Calculated properties

At the r2SCAN+rVV10 level, Cs2LiEuI6 in #225 shows an avg. Bader charge (Cs) of 0.86 e, an avg. Bader charge (Li) of 0.91 e, an avg. Bader charge (Eu) of 1.68 e and an avg. Bader charge (I) of -0.72 e.

At the r2SCAN level, MgAgP in #194 shows an avg. Bader charge (Mg) of 1.67 e, an avg. Bader charge (Ag) of -0.34 e and an avg. Bader charge (P) of -1.34 e.

At the r2SCAN+U level, FrWF6 in #15 shows an avg. Bader charge (Fr) of 0.98 e, an avg. Bader charge (W) of 3.18 e and an avg. Bader charge (F) of -0.69 e.

At the r2SCAN level, Mg6AgIn2 in #12 shows an avg. Bader charge (Mg) of 1.08 e, an avg. Bader charge (Ag) of -1.49 e and an avg. Bader charge (In) of -2.49 e.

According to r2SCAN, Sr2ZnIn2 in #12 has an avg. Bader charge (Sr) of 1.32 e, an avg. Bader charge (Zn) of -0.58 e and an avg. Bader charge (In) of -1.03 e.

At the r2SCAN level, LaMg5Ag4 in P4/mmm shows an avg. Bader charge (La) of 0.33 e, an avg. Bader charge (Mg) of 1.27 e and an avg. Bader charge (Ag) of -1.67 e.

At the r2SCAN+U level, Rb3NiF7 in #127 shows an avg. Bader charge (Rb) of 0.92 e, an avg. Bader charge (Ni) of 1.88 e and an avg. Bader charge (F) of -0.66 e.

According to r2SCAN+U, RbNa2NpI6 in R3 has an avg. Bader charge (Rb) of 0.84 e, an avg. Bader charge (Na) of 0.88 e, an avg. Bader charge (Np) of 1.87 e and an avg. Bader charge (I) of -0.74 e.

At the r2SCAN level, MgAuAl in #189 shows an avg. Bader charge (Mg) of 1.61 e, an avg. Bader charge (Au) of -3.13 e and an avg. Bader charge (Al) of 1.52 e.

At the r2SCAN+rVV10 level, RbLuGeSe3 in #11 shows an avg. Bader charge (Rb) of 0.81 e, an avg. Bader charge (Lu) of 1.91 e, an avg. Bader charge (Ge) of 0.57 e and an avg. Bader charge (Se) of -1.10 e.

At the r2SCAN+rVV10 level, TlHgBr2F in #11 shows an avg. Bader charge (Tl) of 0.80 e, an avg. Bader charge (Hg) of 0.86 e, an avg. Bader charge (Br) of -0.45 e and an avg. Bader charge (F) of -0.76 e.

According to r2SCAN, Fe2CoAuN in #123 has an avg. Bader charge (Fe) of 0.90 e, an avg. Bader charge (Co) of 0.61 e, an avg. Bader charge (Au) of -0.93 e and an avg. Bader charge (N) of -1.48 e.

At the r2SCAN+rVV10 level, La6PtTe5 in #12 shows an avg. Bader charge (La) of 1.54 e, an avg. Bader charge (Pt) of -2.32 e and an avg. Bader charge (Te) of -1.39 e.

At the r2SCAN level, LaHgO2Cl in P21/m shows an avg. Bader charge (La) of 2.19 e, an avg. Bader charge (Hg) of 0.92 e, an avg. Bader charge (O) of -1.18 e and an avg. Bader charge (Cl) of -0.75 e.

At the r2SCAN level, YPt2Cu3 in Imm2 shows an avg. Bader charge (Y) of 1.81 e, an avg. Bader charge (Pt) of -0.98 e and an avg. Bader charge (Cu) of 0.05 e.

At the r2SCAN+rVV10 level, chalcopyrite AgGaSe2 shows an avg. Bader charge (Ag) of 0.34 e, an avg. Bader charge (Ga) of 1.09 e and an avg. Bader charge (Se) of -0.71 e.